Computed values

Q: What does r2SCAN+rVV10 give for a loss peak (mostly the antisymmetric Si-O stretch of O bonded to two Si) in the infrared difference spectrum (after less before, reacting groups only, field normal to the surface, 20 cm-1 line width) of the step O-SiMe3* + SiH2Cl2 → O-SiH2Cl* + SiMe3Cl (earlier: SiMe3(NMe2) binds at O-H and loses NMe2 as HNMe2) on α-cristobalite SiO2(101) with 4.9 single silanols per nm² (1.6 nm² cell) (remark: such values missed their lab check in r2SCAN+rVV10; the product may have lower forms)?
A: The harmonic wavenumber is 1084 cm-1.